Computed values

crystal & case & functional & remark & electronic energy of the post-reaction complex with respect to the separated reactants [kJ mol⁻¹] \\
\hline
the aqueous cleavage of the Si-N bond of SiF3-NHBH2 (a cluster model of SiBN) by HF & 3 further explicit waters, etchant at 1 mol/L, associative path & ωB97M-V/SMD//B3LYP-D4 & this method missed its lab check & -98.4 \\
Si-O bond breaking by H2O, with assistance from H3PO4, in the water-solvated SiF3-OSi(OSiH3)3 cluster model of SiO2 & 3 further explicit waters, etchant at 1 mol/L, associative path & ωB97M-V/SMD//B3LYP-D4 & this method missed its lab check & -42.4 \\
Zr-N scission by HF2⁻ at an oxidized Zr nitride surface (aqueous, cluster model Zr(OH)3-NHZr(OH)3) & 3 further explicit waters, etchant at 1 mol/L, a path on which the metal first binds the new group & ωB97M-V/SMD//B3LYP-D4 & this method missed its lab check; includes the metal's uptake of water; the metal may hold too few waters; forms with a further bridge, which can be much lower, were left out & -350.4 \\
Zr–O bond cleavage in Zr(OH)3-OZr(OH)3 (a cluster model of ZrO2) by H2PO4⁻ in aqueous solution & 3 further explicit waters, etchant at 1 mol/L, a path on which the metal first binds the new group & ωB97M-V/SMD//B3LYP-D4 & this method missed its lab check; includes the metal's uptake of water; the metal may hold too few waters; forms with a further bridge, which can be much lower, were left out & -174.3 \\
Si(GeH3)(OH)2–GeH3 + H2O (aqueous Si–Ge cleavage, SiGe cluster model) & 2 further explicit waters, in pure water, associative path & ωB97M-V/SMD//B3LYP-D4 & this method missed its lab check & -126.6 \\
wet-etch reaction in which aqueous F⁻ breaks the Si-Si bond of silicon modeled as a SiF3-SiH2OH cluster & 3 further explicit waters, etchant at 1 mol/L, associative path & ωB97M-V/SMD//B3LYP-D4 & this method missed its lab check & -226.4 \\
aqueous etching of the Si–O linkage of the cluster Si(OH)3-OB(OH)2, modelling borosilicate glass, by HF in combination with HCl & 3 further explicit waters, etchant at 1 mol/L, its parts already together, associative path & ωB97M-V/SMD//B3LYP-D4 & this method missed its lab check & -84.5 \\
H3PO4-induced splitting of Si(OH)F2-OSiH3 (SiO2 model cluster) at its Si–O bond under aqueous conditions & 4 further explicit waters, etchant at 1 mol/L, associative path & ωB97M-V/SMD//B3LYP-D4 & this method missed its lab check & -27.9 \\
the aqueous cleavage of the Si-Si bond of Si(SiH3)2(OH)-SiH3 (a cluster model of silicon) by OH⁻ & no further explicit waters, etchant at 1 mol/L, associative path & ωB97M-V/SMD//B3LYP-D4 & this method missed its lab check; with so few waters the separated reactants lie too high, so the etchant seems too reactive & -156.8 \\
aqueous cleavage of the Si-Si bond of SiH(OSiH3)2-SiH3 (a cluster model of silicon's native oxide) by water (helped by NH3) & 3 further explicit waters, etchant at 1 mol/L, associative path & ωB97M-V/SMD//B3LYP-D4 & this method missed its lab check & -161.1 \\
aqueous cleavage of the Si-H bond of SiH(NH2)2-H (a cluster model of hydrogen-rich nitride or polysilazane) by water & 3 further explicit waters, in pure water, associative path & ωB97M-V/SMD//B3LYP-D4 & this method missed its lab check & -133.2 \\
NH3-assisted hydrolysis of the Si–Si bond in the silicon cluster model Si(SiH3)3-SiH3 in aqueous solution & 3 further explicit waters, etchant at 1 mol/L, associative path & ωB97M-V/SMD//B3LYP-D4 & this method missed its lab check & -67.0 \\
the aqueous cleavage of the Si-N bond of Si(OH)2F-NHSiH3 (a cluster model of silicon nitride) by F⁻ with NH4⁺ & 3 further explicit waters, etchant at 1 mol/L, its parts already together, associative path & ωB97M-V/SMD//B3LYP-D4 & this method missed its lab check & -99.7 \\
aqueous oxidation of the Si(OH)2-Si back bond at an edge site of an H-capped Si10 cluster modelling silicon (100), by H2O2 with HCl & 3 further explicit waters, etchant at 1 mol/L, its parts already together, multistep oxidation & ωB97M-V/SMD//B3LYP-D4 & this method missed its lab check & -576.2 \\
the aqueous cleavage of the Si-O bond of Si(CH3)F2-OSiH3 (a cluster model of a low-k organosilicate) by H3PO4 & 3 further explicit waters, etchant at 1 mol/L, associative path & ωB97M-V/SMD//B3LYP-D4 & this method missed its lab check & -24.7 \\